First-principles data

| Compound | Space group | Case | Functional | Remark | Result |
|---|---|---|---|---|---|
| SrWO₄ | C2/c, #15 | Sc at the Sr position, 1 in 4 | WC | doubtful: the moment doesn't fit the electron count, so bands are partly filled on this k-mesh | M_tot per cell 0.873 μB; maximum site-projected spin moment 0.468 μB |
| LiBaP | P-6m2 | Sc substituting for Ba, 1 in 8 | r2SCAN+rVV10 | - | M_tot per cell 1 μB; maximum site-projected spin moment 0.445 μB |
| beta-AgGaO₂ | - | Cd at the Ga position, 1 in 8 | r2SCAN+D3(BJ)-ATM | - | M_tot per cell 1 μB; maximum site-projected spin moment 0.138 μB |
| TiSi₇C₈ | P3m1, #156 | N at the C position (site 4 of 8), 4.17% N | PBEsol | doubtful: the moment doesn't fit the electron count, so bands are partly filled on this k-mesh | M_tot per cell 0.823 μB; maximum site-projected spin moment 0.085 μB |
| Al₂Te₂ClI | Cm, #8 | Ti at the Al position (next to 1 Cl), 1 in 12 | rVV10 | - | M_tot per cell 1 μB; maximum site-projected spin moment 0.779 μB |
| Ge5Si3 | Pm | Mn substituting for Si (site 2 of 3), 1 in 24 | PBEsol | doubtful: the moment doesn't fit the electron count, so bands are partly filled on this k-mesh | M_tot per cell 3.5 μB; maximum site-projected spin moment 3.300 μB |
| monoclinic Ga₂S₃ | - | As at the S position (site 1 of 3), 1 in 24 | r2SCAN+D4 | - | M_tot per cell 1 μB; maximum site-projected spin moment 0.387 μB |
| SnTaO₃ | C2, #5 | In at the Sn position (site 2 of 2), 1 in 6 | r2SCAN | doubtful: the moment doesn't fit the electron count, so bands are partly filled on this k-mesh | M_tot per cell 0.772 μB; maximum site-projected spin moment 0.039 μB |
| ScInO3 | R3 | P substituting for O (site 2 of 2), 1 in 24 | PBEsol | - | M_tot per cell 1 μB; maximum site-projected spin moment 0.392 μB |
| Mg₃MnN₃ | Cmcm, #63 | neutral N vacancy (5-fold site), 28-atom cell | r2SCAN | - | M_tot per cell 1 μB; maximum site-projected spin moment 2.912 μB |
| Sc₃In₂Al₂N₇ | R3̄m, #166 | Zn at the In position, 16.7% Zn | optPBE-vdW | doubtful | M_tot per cell 0.368 μB; maximum site-projected spin moment 0.045 μB |
| Bi₂Se₃O₁₀ | C2/c, #15 | Br at the Se position (4-fold site), 1 in 6 | PBEsol+D3(BJ) | - | M_tot per cell 0.990 μB; maximum site-projected spin moment 0.066 μB |
| Zr₂Ti₂CrN₅ | I4mm, #107 | neutral Ti vacancy (site 1 of 2), 50-atom cell | HLE17 | not the ground state; doubtful | M_tot per cell 15.6 μB |
| BeLa₃AlS₇ | P6₃, #173 | Sn at the Al position, 1 in 4 | AM05 | - | M_tot per cell 1.002 μB; maximum site-projected spin moment 0.252 μB |
| InGaPAs | R3m, #160 | neutral P vacancy (site 2 of 4), 48-atom cell | r2SCAN | doubtful: the moment doesn't fit the electron count, so bands are partly filled on this k-mesh | M_tot per cell 0.875 μB; maximum site-projected spin moment 0.096 μB |
| BiNbO₄ | P1̄, #2 | Fe at the Bi position (7-fold site), 1 in 4 | PBEsol | - | M_tot per cell 5 μB; maximum site-projected spin moment 3.779 μB |
| zinc-blende ZnS | - | Pt at the Zn position, 1 in 16 | vdW-DF-C09 | - | M_tot per cell 2 μB; maximum site-projected spin moment 0.902 μB |
| ZrSiO4 | I41/amd | Rh substituting for Si, 1 in 6 | PBEsol | - | M_tot per cell 1 μB; maximum site-projected spin moment 0.461 μB |
| post-perovskite NaZnF₃ | Cmcm, #63 | neutral Na vacancy, 30-atom cell | SCAN+rVV10 | doubtful | M_tot per cell 1 μB |
| geikielite (MgTiO3) | R-3 | Bi substituting for Ti, 1 in 8 | r2SCAN | - | M_tot per cell 1 μB; maximum site-projected spin moment 0.170 μB |
| Te₄O₉ | R3̄, #148 | Ir at the Te position (6-fold site), 1 in 16 | rVV10 | - | M_tot per cell 3 μB; maximum site-projected spin moment 1.157 μB |
| Cd7Se6Te | I-4m2 | P substituting for Se (site 2 of 3), 1 in 12 | PBEsol | doubtful | M_tot per cell 0.282 μB; maximum site-projected spin moment 0.085 μB |
| CaF₂ | Fm3̄m, #225 | O at the F position, 3.12% O | r2SCAN | - | M_tot per cell 1 μB; maximum site-projected spin moment 0.871 μB |
| HfTi₂SiO₈ | P2, #3 | neutral Ti vacancy (site 2 of 2), 24-atom cell | PBEsol | - | M_tot per cell 4 μB; maximum site-projected spin moment 0.607 μB |
| delafossite YCuO2 | R-3m | Ti substituting for Y, 1 in 7 | MVS | - | M_tot per cell 1.001 μB; maximum site-projected spin moment 0.823 μB |
| CaY2O4 | Fd-3m | Pb substituting for Y, 1 in 16 | LDA | - | M_tot per cell 0.999 μB; maximum site-projected spin moment 0.216 μB |
| InGa₃As₂Sb₂ | C2, #5 | Ti at the In position, 1 in 4 | r2SCAN+rVV10 | - | M_tot per cell 1 μB; maximum site-projected spin moment 0.879 μB |
| AgCu₄F₈ | C2/m, #12 | neutral Cu vacancy (site 2 of 2), 26-atom cell | HSE06 | - | M_tot per cell 7 μB; maximum site-projected spin moment 0.844 μB |
| fergusonite YNbO4 | C2/c | Li substituting for Nb, 1 in 8 | PBEsol | - | M_tot per cell 0.000 μB; maximum site-projected spin moment 0.669 μB |
| SrPtH₄ | Immm, #71 | neutral Cu interstitial, 36-atom cell | PBEsol | doubtful | M_tot per cell 0.008 μB; maximum site-projected spin moment 0.000 μB |
| Sr₄N₂HBr | R3̄m, #166 | neutral H vacancy, 32-atom cell | PBEsol | - | M_tot per cell 1 μB; maximum site-projected spin moment 0.026 μB |
| KLi₆BiO₆ | R3̄m, #166 | Si at the Bi position, 1 in 4 | PBEsol | - | M_tot per cell 0.999 μB; maximum site-projected spin moment 0.124 μB |